First-principles data

r²SCAN+rVV10 gives Ta substituting for Co at the coincidence interface of Si-terminated CoSi2(111) with two sheets of graphene (one solute atom per 1.10 nm², matched at 3:7 surface cells, rotated by 10.9°, graphene strained by 0.1% and 0.1%) (remark: not checked against measurements; an idealized interface, with no sites tried inside the graphene; a lower, rearranged form isn't counted) a free-surface segregation energy from its most stable form, off the lattice sites beside an empty Co site, in bulk CoSi2 (negative if bound) (solute on the CoSi2 fracture surface) of -0.75 eV.
LAK on r²SCAN geometries gives anatase TiO2 (I41/amd) with Sb on 1.56% of the Ti sites (4.6×10²⁰ cm⁻³) (periodic array of neutral dopants, at the undoped r2SCAN lattice, no spin-orbit coupling) (remark: the same calculation in HSE06 missed its lab check) an electron optical mass (pristine host, rigid-band model, same carrier concentration) of 0.801 m0 and an unscreened plasmon energy of the undoped host at matched electron density in the rigid-band approximation (RBA) of 0.887 eV.
ωB97M-V//ωB97X-D3(BJ) predicts that the gas-phase dissociative electron attachment e⁻ + LaH(OiPr)2 → LaH(OiPr) + OiPr⁻ (remark: not checked against measurements) has a thermochemical threshold at 0 K of 3.19 eV.
HISS gives interstitial O near the interface of SiO2 on the polar faces of 4H-SiC (3.9 Å into the amorphous SiO2 from interface 2, the C face, (000-1), of 4H-SiC against SiO2, bonded to 2 Si at charge 0, bonded to 2 Si at charge -2) (remark: one site in one model; includes a wider rearrangement of the stack; its rebonding leaves an atom further out short of a bond; the defect moves or rebonds away from this site; not converged with the cell's size; its depth differs with its charge; the same calculation in HSE06 missed its lab check) a trap energy E_T − E_V for the -1/-2 transition, with E_V of 4H-SiC of 0.79 eV.
DFT-r2SCAN predicts that P on Si's site next to P on Si's site in Si2N2O (Cmc21) (charge -2, C1 symmetry, local vibrational mode: the 2nd highest of 2, mostly of atoms other than the defect's P, in a phonon gap) (remark: its lab check passed, but had no case like this) has a harmonic vibrational wavenumber of 823 cm^-1.
r²SCAN on r²SCAN+rVV10 geometries gives a surface O atom (bonded to Zn and Ga, and to Ta of the adsorbate; 0.6 Å below the adsorbate-free surface's top heavy atom) beside the adsorbed product of the step O-H* + Ta(NtBu)(NEt2)3 → O-Ta(NtBu)(NEt2)2* + HNEt2 on amorphous InGaZnO4 with 6.9 OH per nm² (coverage 0.86 per nm²) (remark: one small patch, and a learned potential made the glass; the surface is metastable, as it has a lower form; the product may have lower forms) a ground-state QTAIM charge of O of -1.28 e and a q_Bader(O) with the core hole (hole charge included) of -0.79 e.
DFT-r2SCAN gives an O atom (bonded to 2 Ga and 1 Zn; 3.65 Å from the defect) at interstitial H (charge -1; as H on metal; nearest metals Zn at 1.6 Å, Zn at 1.7 Å, Zn at 2.8 Å, Ga at 3.0 Å and Zn at 3.1 Å) in amorphous Ga-Zn-O with Ga:Zn = 2:1 (remark: such values missed their lab check; a learned potential made the glass; usually not the lowest form at this charge) a ¹⁷O quadrupolar coupling constant C_Q of 5.86 MHz and an EFG tensor asymmetry of 0.18.
DFT-r2SCAN gives orthorhombic Lu₂Ni₂In intermetallic (Cmmm) (axes labelled so that a is shorter than b) (remark: not checked against measurements) an In s-orbital share of the PDOS at E_F of 1 % and a percentage In p character of the projected density of states at the Fermi level of 17 %.
HSE06 ΔSCF on r²SCAN geometries predicts that an In atom (neighbours O at 2.02, 2.08, 2.20, 2.24, 2.26 and 2.49 Å; nearest metal Zn at 2.85 Å; 2.74 Å from the defect) at interstitial H (charge +1; as a hydroxyl; nearest metals Zn at 2.4 Å, Zn at 2.4 Å, Zn at 2.6 Å, Zn at 2.6 Å and In at 2.7 Å) in amorphous In-Zn-O with In:Zn = 1:5 (remark: not checked against measurements; a learned potential made the glass; without the cell's charged background, about 0.2 eV higher per unit of positive charge) has an indium 3d core-level binding energy minus its mean value in the film without defects of -0.14 eV.
DFT-r2SCAN gives a Sc dopant on a Zn site in zincblende zinc monosulfide (total magnetic moment 0 μB for q = +1 and 1 μB for q = 0) (remark: such barriers missed their lab check, and real ones can be far lower) an electron capture barrier E_b (classical, CCD, initial charge state q = +1) of 0.03 eV and a Marcus barrier for electron capture in charge state +1 of 0.03 eV.
rev-vdW-DF2 gives RhCl(PF₃)₂* → Rh(PF₃)₂* + Cl* on Rh(111) precovered with 10.2 O/nm² (supercell area of 1.57 nm²) (remark: this method missed its lab check on clean surfaces' barriers; the barrier may be too high, as the path starts above the reactants' lowest state) an activation barrier relative to the adsorbed reactant of 0.81 eV, a transition-state energy referenced to the vapour-phase reactant of -1.50 eV and a difference in gas-referenced transition-state energy between the covered and clean surfaces (covered − clean) of 1.75 eV.
r²SCAN with semicore states gives a Zn atom (bonded to 4 O at 1.93 to 2.03 Å) in amorphous In-Ga-Zn oxide (In:Ga:Zn = 1:3:2) (defect-free, quenched sample 8) (remark: such values missed their lab check; a learned potential made the glass) a ⁶⁷Zn quadrupolar coupling constant C_Q of 14.7 MHz.
ωB97M-V/C-PCM//B3LYP-D4 gives the aqueous cleavage of the Ge-O bond of Ge(OGeH3)2(OH)-OGeH3 (a cluster model of GeO2) by H2O2 (keeping its O-O bond) (3 further explicit waters, etchant at 1 mol/L, associative path) (remark: this method missed its lab check; in ωB97M-V/SMD it lies below a neighboring minimum, so is no barrier from that side) a G_rel of the 1st TS (Ge–O formation with 2-fold H transfer, 25 °C, separated reactants as reference) of 68.5 kJ/mol and a ΔG(separated reactants → TS2) at 25 °C (H transfer) of 49.4 kJ/mol.
DFT-HSE06 predicts that a Be dopant on a Ge site in triclinic Ge₄Se₃S (P1̄) (ordered alloy, 2i site coordinated by 1 S and 2 Se, mean distance 2.53 Å) (remark: a lower state may be missing) has an only thermodynamically stable charge state of 0.00 e.
DD-PBE0 on HSE06 geometries gives a Cd dopant on a Ga site adjacent to a Mg dopant on a Ga site in gallium mononitride (GaN) (charge -1, spin 1/2, about Cs symmetry, nucleus: Ga with 4 N at 1.93 to 1.96 Å, 5.12 Å from the atom with the most spin, mean of 2 alike) (remark: the isotropic part lacks core polarization) a ⁶⁹Ga isotropic hyperfine coupling of -10.4 MHz and an axial hyperfine coupling constant b of ⁶⁹Ga (with A∥ = a + 2b) of 1.93 MHz.
r²SCAN ΔSCF on r²SCAN+rVV10 geometries gives a Zn atom (in C2H5Zn; bonded to C, and to 2 N of the surface) of reacted ZnEt2 (split into C2H5Zn (on N) and C2H5 (on Si)) on clean β-Si₃N₄(101̄0) surface (surface coverage 0.76 nm⁻²) (remark: its lab check passed, but had no case like this; its calibration, in a metal, may not carry over; other products may be lower) an E_B(Zn 2p3/2) (adsorbate-free surface E_vac = 0, calibrated to one experimental line) of 1027.14 eV.
RPBE on r²SCAN geometries predicts that vacancy-mediated Fe diffusion in orthorhombic titanium monosilicide (TiSi) (Pnma) (on the Ti site, paired with a V_Ti, axes b < c < a, rich limits from the pure elements or spontaneous vacancy formation, competing phases ignored) (remark: the same calculation in r2SCAN missed its lab check; diffusion in real samples may be far faster) has an E_a for diffusion, equilibrium c_v, Ti-rich of 5.78 eV and an E_a for diffusion, equilibrium c_v, Si-rich of 4.30 eV.
DFT-HSE06 predicts that interstitial O atom in the vicinity of the a-HfO₂/a-InGaZnO₄ interface (1.1 Å from interface 1 inside amorphous InGaZnO₄, coordinated by 1 Hf + 1 O + 1 Zn in the +2 charge state and by 2 In + 1 Zn in the -2 state) (remark: one site in one model; a metastable level; includes a wider rearrangement of the stack; the defect moves or rebonds away from this site; not converged with the cell's size; this method missed its lab check) has a +2/+1 trap level above the valence band edge of amorphous InGaZnO₄ of 1.42 eV, a (+2/+1) charge transition level below the CBM of amorphous InGaZnO₄ of 1.20 eV, a +2/+1 trap level above the valence band edge of amorphous HfO₂ of 1.17 eV, a (+2/+1) charge transition level below the CBM of amorphous HfO₂ of 4.39 eV, a +2/0 trap level above the valence band edge of amorphous InGaZnO₄ of 1.29 eV and a 0/-1 trap level above the valence band edge of amorphous InGaZnO₄ of 1.15 eV.
PBEsol on HSE06 geometries predicts that a Ga dopant on a Zr site adjacent to a Ga dopant on a Zr site in monoclinic zirconium(IV) oxide (charge -1, spin 1/2, about C1 symmetry, nucleus: Ga with 6 O at 1.93 to 2.07 Å, part of the defect, 1.98 Å from the atom with the most spin) (remark: this charge is never the stable one) has a C_Q(⁶⁹Ga) of 14.6 MHz and a Voronoi spin population of the atom of -0.007 electrons.
LC-ωPBE-D3(BJ)/SMD//B3LYP-D4 predicts that the aqueous cleavage of the Si-H bond of SiH(SiH3)2-H (a cluster model of silicon) by HF (1 further explicit water, etchant at 1 mol/L, direct path with no adduct) (remark: this method missed its lab check) has a maximum Gibbs energy rise from the reactants or any minimum to a later transition state at 25 °C of 153.9 kJ/mol and a log10 of the per-bond transition state theory rate in s⁻¹ at 25 °C in 1 M etchant of -14.2.
r²SCAN ΔSCF on r²SCAN+rVV10 geometries predicts that a surface O atom (bonded to Sn, and to W of the adsorbate; 0.1 Å above the adsorbate-free surface's top heavy atom) beside the adsorbed product of the step O-H* + WF6 → O-WF5* + HF on rutile SnO₂(110) hydroxylated to 4.7 terminal OH and 4.7 bridging OH per nm² (surface coverage 0.78 nm⁻²) (remark: its lab check passed, but had no case like this; the product may have lower forms) has an E_B(O 1s) (adsorbate-free surface E_vac = 0, calibrated to one experimental line) of 536.92 eV, a ΔBE(O 1s) vs. the substrate peak of 0.92 eV, an initial-state part of BE(O 1s) − BE(substrate O 1s) of 0.63 eV and a final-state contribution to the O 1s core-level shift relative to the substrate peak of 0.29 eV.
RPBE-D3//r²SCAN+rVV10 gives SiMe3(NHSiMe3) adsorbed on Si(111), with one Cl on each top Si atom (adsorbed without dissociation, 0.87/nm²) (remark: not checked against measurements) a ΔE_ads (negative means binding) of -0.47 eV.
DFT-r2SCAN gives diamond-structure Ge (Fd-3m) in which Mg replaces 1.56% of the atoms (N_Mg = 6.8×10²⁰ cm⁻³) (periodic neutral impurities, r2SCAN lattice of the undoped host, spin-orbit coupling neglected, conduction band minimum taken at the L point) (remark: not checked against measurements) an ε_v − ε_F for the undoped host with a jellium background at matched hole concentration of 0.491 eV.
DFT-HSE06 gives a Li dopant on a Ga site in beta-gallium sesquioxide (charge +1, spin 3/2, on the Ga site with 4 O at a mean 1.84 Å, about Cs symmetry, nucleus: Ga with 6 O at 1.93 to 2.06 Å, 4.39 Å from the atom with the most spin, mean of 2 alike) (remark: the ground state is unsure) a Voronoi spin population of the atom of -0.006 electrons, a l = 0 projected spin population in the atom's PAW sphere of -0.003 electrons and a PAW-sphere p spin population of the atom of -0.006 electrons.